Computed values

r2SCAN+rVV10, against HSE06's band edges predicts that the Fe$_{\mathrm{In}}$ defect in BaIn$_{2}$Se$_{4}$ (space group Fddd) has a donor ionization energy of 2.49 eV, an acceptor level above the VBM of 1.80 eV and a depth ΔE of the deepest defect level from the closer of E$_{c}$ and E$_{v}$ of 0.87 eV.

HSE predicts that GaAl$_{4}$Sb$_{5}$ (space group Imm2) has a valence-band N$_{v}$*K* at the HSE06 level of 1.8, a m$_{h}$* in the lightest direction (HSE06) of 0.35 m_e, a HSE06 hole effective mass along the heaviest direction of 0.37 m_e, a minimum vertical separation between the two highest valence bands near the VBM (HSE06) of 0.01 eV, an assured hole Fermi surface complexity factor (HSE06) of 1.8 and an assured m*$_{DOS}$,h (HSE06) of 0.53 m_e.

r²SCAN predicts that the (041) surface of Y2Cu2Pb (space group Cmmm) (remark: on (041), with the saddle 0.54 eV below the gas) has a dissociative adsorption barrier of gas-phase H$_{2}$O (r2SCAN) of 0.00 eV.

r2SCAN+rVV10 predicts that AgHgSbSe$_{2}$ (space group P2$_{1}$/m) has a formation energy from the elements of -0.07 eV/atom.

r2SCAN+rVV10 gives orthorhombic Ca$_{2}$Ge(001) a surface energy of 0.83 J m-2.

r²SCAN predicts that ScCoSn (space group Pnma) has a volume magnetization μ$_{0M}$ of 0.00 T, an abs(P(E$_{F}$)) of 0.00 % and a FM stabilisation energy against the most favourable competing order of -64 meV per magnetic atom.

r²SCAN predicts that BaSrLaBiO$_{6}$ (space group P$\bar{1}$) has a net magnetization of 0.00 μ_B/atom.

RPBE gives the (0001) surface of PdTe2 (space group P-3m1) an O adsorption energy (RPBE) of 1.92 eV, a ΔE_CO* (RPBE) of -0.01 eV and a difference in adsorption energy (O minus CO) calculated with the RPBE functional of 1.927 eV.

r²SCAN gives Hf$_{5}$Sn$_{3}$C (space group P6$_{3}$/mcm) a computed E$_{gap}$ of 0.00 eV.

r²SCAN predicts that YMgSn (space group P$\bar{6}$2m) has a net magnetization of 0.28 μ_B/atom.

r2SCAN+rVV10, without spin-orbit coupling, over all directions gives SrZnSe2 (space group P-4m2) an electron effective mass m* of 0.21 m_e.

r²SCAN predicts that TiVN (space group P4/nmm) has a calculated density of 5.69 g/cc, an energy relative to competing phases of -23 meV per atom, a cohesive energy per atom of 6.06 eV/atom and a total density of states (TDOS) at E$_{F}$ of 0.43 per eV per atom.